[GW (G0W0@PBE)] CaSeO4 (space group I41/a): calculated band-gap energy = 5.9 eV
[LAK] Pb4 Se5 Sn1 (space group R-3m, no. 166): calculated band-gap energy = 0.6 eV
[PBE0@PBE] Al1 As4 In5 P2 (space group Pmm2, no. 25): calculated band-gap energy = 1.6 eV
[PBE+D3(BJ)] Br2 Nb1 S1 Se1 (space group C2/m, no. 12), two-dimensional crystal, 2 monolayers: calculated band-gap energy = 1.0 eV